monoclinic FeCo2Ni2Pt [Cm] / PET-OMat-S (machine-learned potential) / volume: 11.9 A^3/atom
monoclinic Li2CdGeSe2Te2 [C2] / PET-OMAD-S+D3(BJ) (machine-learned potential) / total energy with respect to the Fmm2-ordered phase: 1.695 meV atom⁻¹
tetragonal Li8Ge [I4/mmm] / RPA@r2SCAN / enthalpy of formation: -0.13 eV per atom
Ba2Cl3Br [P-3m1] / optB86b-vdW / electron effective mass m*: 0.45 m₀
Ta5Cu [C2/m] / HSE06 / enthalpy of formation: 0.16 eV per atom
orthorhombic ZrSc2Pt3Cd3 [Amm2] / r2SCAN / volume: 19.2 A^3/atom
Na2AuCoO4 [Pm], at 2 GPa / vdW-DF-C09 / net magnetization: 0.00 μB/atom
monoclinic Pb3Sn2BeTe6 [C2/m] / r2SCAN / D_calc: 7.052 g/cm^3 / average nearest-neighbour interatomic distance: 2.933 Å / unit cell dimension a: 19.68 Å / cell length b: 4.537 Å / c: 9.067 Å / β angle of the conventional unit cell: 108.2 deg
tetragonal Mn4NO [I41md] / r2SCAN (remark: not the ground state; doubtful: it relaxed to a cell whose proportions differ from the given one's by over 8%) / net magnetization: 2.47 μB/atom
rhombohedral AgInBi [R3m] / PBEsol / electronic DOS in a window of about ±0.2 eV centered on the Fermi energy: 0.404 states/eV per atom
orthorhombic Ti4Mn2Rh4Au2Al3Ga [Fmm2], +3% uniaxial strain along [010] / r2SCAN / distance from aluminum to the furthest atom in its first coordination sphere: 3.272 Å / mean transverse strain ε_trans: -0.917 %
cubic MnAuCoGe [F-43m], on the lattice of MnRhCoGe / LDA / electronic DOS in a window of about ±0.2 eV centered on the Fermi energy: 0.789 states/eV per atom / ⟨vF⟩: 3.433 10⁵ m/s / spin polarisation near the Fermi level: -31.78 % / largest atomic spin magnetic moment: 2.983 μB
Hf2Cu2PbSiAs2 [P-4m2], on the lattice of Hf2Cu2GeSiAs2 / PET-OMat-S (machine-learned potential) / c44: 56.20 GPa / polycrystalline Poisson's ratio ν (Hill average): 0.319 / longitudinal acoustic velocity (polycrystalline average): 4.757 km s⁻¹ / transverse acoustic velocity vT in polycrystalline form: 2.452 km s⁻¹ / Debye temperature (elastic): 322.4 K
rhombohedral BaAl2HfO6 [R32] / WC (remark: doubtful: it includes the strain energy of another functional's geometry) / enthalpy of formation: -3.05 eV per atom
tetragonal MgMnSi [P4/nmm] / SevenNet-0 (machine-learned potential) (remark: doubtful: it relaxed to a cell whose proportions differ from the given one's by over 8%) / c44: 7.02 GPa / polycrystalline Poisson's ratio ν (Hill average): 0.393 / longitudinal acoustic velocity (polycrystalline average): 5.112 km s⁻¹ / transverse acoustic velocity vT in polycrystalline form: 2.145 km s⁻¹ / Debye temperature (elastic): 290.4 K
trigonal CoCuSn2 [P-3m1] / LDA / electronic DOS in a window of about ±0.2 eV centered on the Fermi energy: 0.633 states/eV per atom / ⟨vF⟩: 5.650 10⁵ m/s